| Compound | Symmetry | System | Functional | Remark | Result | expt. |
|---|---|---|---|---|---|---|
| Sc5Bi4Se | I4/mmm, no. 139 | - | PBEsol | - | density of electronic states g(E) within roughly 0.2 eV on either side of the Fermi level 0.305 states/eV per atom | - |
| MnAu5 | Cmmm, no. 65 | - | PBEsol | - | density of electronic states g(E) within roughly 0.2 eV on either side of the Fermi level 0.390 states/eV per atom; spin polarization near EF -21.98 %; VRH shear modulus G 30.55 GPa; Young's modulus (Voigt–Reuss–Hill average) 86.25 GPa; largest local magnetic moment (spin contribution) 4.123 μB; Poisson's ratio (Hill) 0.412 | - |
| AgBr4 | C2/m, no. 12 | - | r²SCAN+D3(BJ) | doubtful | density of electronic states g(E) within roughly 0.2 eV on either side of the Fermi level 0.482 states/eV per atom | - |
| YPdP | P-6m2, no. 187 | - | HSE06 | - | density of electronic states g(E) within roughly 0.2 eV on either side of the Fermi level 0.240 states/eV per atom; avg. Fermi velocity vF 6.548 10⁵ m/s | - |
| LaPt3Ge | P4mm, no. 99 | - | PBEsol | - | density of electronic states g(E) within roughly 0.2 eV on either side of the Fermi level 0.564 states/eV per atom; VRH shear modulus G 60.89 GPa; Young's modulus (Voigt–Reuss–Hill average) 160.6 GPa; elastic stiffness constant C11 217.5 GPa; elastic stiffness constant C12 98.46 GPa; elastic stiffness constant C13 115.3 GPa | - |
| Be2Hf | P6/mmm | - | HSE06 | - | density of electronic states g(E) within roughly 0.2 eV on either side of the Fermi level 0.385 states/eV per atom; avg. Fermi velocity vF 7.047 10⁵ m/s | - |
| Sc5Co | C2/m, no. 12 | (001) plane strained biaxially by +0.5% | GAM | - | density of electronic states g(E) within roughly 0.2 eV on either side of the Fermi level 1.343 states/eV per atom | - |
| CoNi | C2/m, no. 12 | - | SCAN | - | density of electronic states g(E) within roughly 0.2 eV on either side of the Fermi level 0.846 states/eV per atom; avg. Fermi velocity vF 3.393 10⁵ m/s; spin polarization near EF -69.62 %; largest local magnetic moment (spin contribution) 1.939 μB | CoNi (Fm-3m): ordered moment = 1.8 μB (for Co, neutron diffraction) |
| MoRu | Pm-3m, no. 221 | - | PBEsol | - | density of electronic states g(E) within roughly 0.2 eV on either side of the Fermi level 2.103 states/eV per atom; avg. Fermi velocity vF 3.339 10⁵ m/s; spin polarization near EF 7.44 %; largest local magnetic moment (spin contribution) 0.141 μB | - |
| TaIrCu4 | F-43m | - | optB86b-vdW | - | density of electronic states g(E) within roughly 0.2 eV on either side of the Fermi level 0.232 states/eV per atom | - |
| Ta3WB3 | R3m | at 12 GPa | PBEsol | - | density of electronic states g(E) within roughly 0.2 eV on either side of the Fermi level 0.406 states/eV per atom | - |
| RbSnTe2 | I4/mcm | on the lattice of KSnTe2 | HSE06 | - | density of electronic states g(E) within roughly 0.2 eV on either side of the Fermi level 0.244 states/eV per atom | - |
| Sc3RhRu2Ge3 | Amm2 | - | PBEsol | - | density of electronic states g(E) within roughly 0.2 eV on either side of the Fermi level 0.433 states/eV per atom | - |
| Pb6SiGeO2 | P4/mmm, no. 123 | - | LDA | doubtful | density of electronic states g(E) within roughly 0.2 eV on either side of the Fermi level 0.184 states/eV per atom | - |
| Nb3Te2 | I4/mmm, no. 139 | +1.5% [110] uniaxial strain, lateral dimensions fixed | LDA | - | density of electronic states g(E) within roughly 0.2 eV on either side of the Fermi level 0.517 states/eV per atom | - |
| CsRb3Pb2Sb4 | Amm2, no. 38 | same cell size and shape as CsRb3Pt2Sb4 | TASK | doubtful | density of electronic states g(E) within roughly 0.2 eV on either side of the Fermi level 0.717 states/eV per atom | - |
| VWGe | P4/nmm, no. 129 | - | LDA | - | density of electronic states g(E) within roughly 0.2 eV on either side of the Fermi level 0.991 states/eV per atom | - |
| TaPd6Al | P4/mmm | - | LDA | - | density of electronic states g(E) within roughly 0.2 eV on either side of the Fermi level 0.125 states/eV per atom | - |
| Ga4AsTe3 | Cmmm | - | OFR2 | - | density of electronic states g(E) within roughly 0.2 eV on either side of the Fermi level 0.302 states/eV per atom | - |
| LaLu5IrSe2 | Amm2, no. 38 | - | r2SCAN | - | density of electronic states g(E) within roughly 0.2 eV on either side of the Fermi level 0.705 states/eV per atom | - |
| Nb6V | R-3 | - | PBEsol | - | density of electronic states g(E) within roughly 0.2 eV on either side of the Fermi level 1.469 states/eV per atom | - |
| TiIr2 | Fd-3m, no. 227 | - | OFR2 | - | density of electronic states g(E) within roughly 0.2 eV on either side of the Fermi level 1.252 states/eV per atom; energy relative to the Cmmm phase 438.1 meV per atom | - |
| BaPbRu2O6 | P3m1, no. 156 | - | PBEsol | - | density of electronic states g(E) within roughly 0.2 eV on either side of the Fermi level 0.685 states/eV per atom | - |
| TaRh5 | Cmmm, no. 65 | (010) plane strained biaxially by +1% | r²SCAN+SOC | - | density of electronic states g(E) within roughly 0.2 eV on either side of the Fermi level 0.750 states/eV per atom | - |